Computed values

| Crystal | Space group | System | Functional | Remark | Result |
|---|---|---|---|---|---|
| Sb2Se2S | - | sheet | DFT-LDA | doubtful | EA 4.76 eV |
| orthorhombic CsClF2 | Pnnm | (001)-oriented surface, thickness t = 9.7 Å | hybrid DFT (HSE06) | - | EA 1.74 eV |
| La3AgAl3Ge2 | P-62m | - | DFT-LDA | - | DOS near EF (about ±0.2 eV) 0.464 states/eV per atom |
| NiAuIn2 | P-3m1 | (11-20) surface, 8.3 Å film | MS0 | doubtful: it includes the strain energy of another functional's geometry | γ_surf 0.96 J m-2 |
| tetragonal Pd4Te | P-421c | (101)-oriented surface, thickness t = 7.9 Å | r2SCAN+SOC | - | calculated band gap Eg 0.00 eV |
| orthorhombic La3Pt2NiZnSn2 | Amm2 | (110)-oriented surface, thickness t = 7.8 Å | vdW-DF2 | doubtful: the average over energy may be far from the value at the Fermi level itself, and can even change the other way | DOS near EF (about ±0.2 eV) 0.616 states/eV per atom |
| 6H-BaFeO3 | - | Na substituting for Ba (site 2 of 2), site fraction 1/6 | N12 | - | DOS near EF (about ±0.4 eV) 0.337 states/eV per atom; DOS spin polarization near EF -27.50 %; cell spin magnetic moment 20.73 Bohr magnetons; largest local spin magnetic moment μ_spin 3.452 Bohr magnetons |
| tetragonal Rh8Ni | I4/mmm | (001)-oriented surface, thickness t = 7.5 Å | DFT (PBEsol) | - | WF 5.20 eV |